PBEsol predicts that AgIn2Sn2 in Fmm2 has an a of 3.553 angstrom, a b of 5.316 angstrom, a lattice constant c of 25.41 angstrom, a ρ_calc of 7.956 g/cm^3, a mean nearest-neighbour distance of 3.001 angstrom and a shortest Ag–neighbor distance in the first coordination shell of 2.861 angstrom. PBE gives Al5PAs3Sb in Imm2 (+2.4% biaxial strain in the (001) plane) an a of 4.191 angstrom, a b of 4.192 angstrom, a lattice constant c of 28.20 angstrom, a ρ_calc of 3.435 g/cm^3, a mean nearest-neighbour distance of 2.508 angstrom and a shortest P–neighbor distance in the first coordination shell of 2.452 angstrom.